DFT results

Al2PSb [Ima2] / SevenNet-0 (machine-learned potential) / average volume per atom 24.8 A^3/atom
Ni2Cu3Al2 [R3m, no. 160], (0001) biaxial strain, ε = -3% / DFT (PBEsol) (remark: doubtful) / (0001) out-of-plane strain 2.025 %
ordered Si0.375Ge0.625 [Pm, no. 6] / Tersoff (force field) / average volume per atom 21.6 A^3/atom
CuAl [Pm-3m] / PET-MAD-S 1.6 (machine-learned potential) (remark: doubtful: the cell is unstable against strain in DFT) / Hill-averaged shear modulus GH 31.01 GPa / Young's modulus (Voigt–Reuss–Hill average) 85.73 GPa / elastic stiffness coefficient c11 131.6 GPa / elastic stiffness coefficient c12 116.3 GPa / elastic stiffness coefficient c44 70.87 GPa; vs measured: CuAl (body-centred orthorhombic): Young's modulus 138 GPa